Calculations on K2MnGeTe4 (I-42m) with r²SCAN+rVV10 yield an effective mass of conduction electrons within the a–b plane of 0.38 m_e and an effective mass of electrons along the crystallographic c axis of 0.42 m_e. With DFT-r2SCAN, we obtain for TaFeGe (Pnma) a Drude plasma energy ħΩ_p of 2.27 eV, a Fermi velocity v_F (rms) of 2.52 ×10⁵ m/s, a product of resistivity and mean free path of 26.0 ×10⁻¹⁶ Ω m², a plasma frequency along the direction where it is lowest of 2.13 eV, a Drude plasma energy (maximum over directions) of 2.37 eV and a product of bulk resistivity and mean free path (ρ_0λ) along the optimal axis of 23.4 ×10⁻¹⁶ Ω m². With DFT-r2SCAN, we obtain for MnFe2 (I4/mmm) a Drude plasma energy ħΩ_p of 2.51 eV, a Fermi velocity v_F (rms) of 2.21 ×10⁵ m/s, a product of resistivity and mean free path of 21.6 ×10⁻¹⁶ Ω m², a plasma frequency along the direction where it is lowest of 1.37 eV, a Drude plasma energy (maximum over directions) of 2.91 eV and a product of bulk resistivity and mean free path (ρ_0λ) along the optimal axis of 15.9 ×10⁻¹⁶ Ω m². Calculations on Zr2IrGa8 (P4/mmm, #123) with DFT-r2SCAN yield a computed fundamental gap including spin–orbit effects of 0.00 eV.